{"compound": "Mg3Sc3Pd2Au", "space_group": "P-62m", "method": "DFT-HSE06", "calculated E_gap [eV]": 0.00}
{"compound": "hexagonal close-packed Li", "method": "HSE03", "calculated E_gap [eV]": 0.00, "measured": "Li (phase not stated): band gap 0 eV (a metal, no gap)"}
{"compound": "Na2TaNbSe3Te", "space_group": "Cm", "method": "mBEEF", "calculated E_gap [eV]": 0.68}
{"compound": "CaCu2Si(11-20) surface", "space_group": "R-3m", "system": "8.1-Å-thick slab", "method": "DFT (LDA)", "calculated E_gap [eV]": 0.00}
{"compound": "NiCuAl(001) surface", "space_group": "Cmcm", "system": "3.8-Å-thick slab", "method": "DFT-HSE06", "calculated E_gap [eV]": 0.00}
{"compound": "TaRhNiZn", "space_group": "I-4m2", "system": "(100) surface, 7.7 Å film", "method": "DFT-HSE06", "calculated E_gap [eV]": 0.00}
{"compound": "Mg2CuAl(110) surface", "space_group": "P4mm", "system": "4.2-Å-thick slab", "method": "DFT-r2SCAN", "calculated E_gap [eV]": 0.00}
{"compound": "Rh4PdAl5(110) surface", "space_group": "P4/mmm", "system": "4.2-Å-thick slab", "method": "rev-vdW-DF2", "calculated E_gap [eV]": 0.00}
{"compound": "PdAu2Zn6(100) surface", "space_group": "C2/m", "system": "4.2-Å-thick slab", "method": "DFT-HSE06", "calculated E_gap [eV]": 0.00}
{"compound": "V2Se3(010) surface", "space_group": "Cm", "system": "15.5-Å-thick slab", "method": "DFT-r2SCAN", "calculated E_gap [eV]": 0.00}
{"compound": "Sb6SSe3Te5", "space_group": "Cm", "method": "HSE06+D3", "calculated E_gap [eV]": 0.47}
{"compound": "Fr3Bi", "space_group": "Fm-3m", "system": "(110) surface, 9.9 Å film", "method": "DFT-HSE06", "calculated E_gap [eV]": 0.00}
{"compound": "MgZrRhZn(110) surface", "space_group": "F-43m", "system": "9.1-Å-thick slab", "method": "DFT-HSE06", "calculated E_gap [eV]": 0.00}
{"compound": "Nb3Te2", "space_group": "I4/mmm", "method": "HSE06+D3(BJ)", "calculated E_gap [eV]": 0.00}
{"compound": "Cu4Zn2Ge2S4TeSe3", "space_group": "P1", "method": "DFT-HSE06", "calculated E_gap [eV]": 0.99}
{"compound": "Ca2Pd2CuGe3", "space_group": "Pm", "method": "DFT-HSE06", "calculated E_gap [eV]": 0.00}
{"compound": "MgCd2O3", "space_group": "Cc", "method": "HISS", "calculated E_gap [eV]": 2.81}
{"compound": "KAt", "space_group": "Fm-3m", "method": "DFT-r2SCAN", "calculated E_gap [eV]": 3.59}
{"compound": "RaBe2P2(100) surface", "space_group": "I4/mmm", "system": "9.4-Å-thick slab", "method": "DFT-HSE06", "calculated E_gap [eV]": 0.73}
{"compound": "ScIrCoGa(110) surface", "space_group": "F-43m", "system": "6.4-Å-thick slab", "method": "DFT-HSE06", "calculated E_gap [eV]": 0.00}
{"compound": "ZrMoS2Te2", "space_group": "Cm", "method": "HSE06+D3(BJ)", "calculated E_gap [eV]": 0.00}
{"compound": "SnZnS2", "space_group": "P63mc", "method": "SCAN", "calculated E_gap [eV]": 0.62}
{"compound": "Y2AsSb", "space_group": "P63/mmc", "method": "DFT-HSE06", "calculated E_gap [eV]": 0.00}
{"compound": "Rb2K4AsBi", "space_group": "Amm2", "method": "r²SCANh", "calculated E_gap [eV]": 0.57}